First-principles data

compound & case & theory & remark & stable charge across the gap of 4H-SiC [e] \\
\hline
O vacancy near the interface of SiO₂ on the polar faces of 4H-SiC & interface 2 between 4H-SiC (C face, (0001̄)) and amorphous SiO₂, 5.3 Å into the SiO₂, 2 Si nearest neighbours & TASK & one site in one model; shallow levels aren't counted & 0.00 \\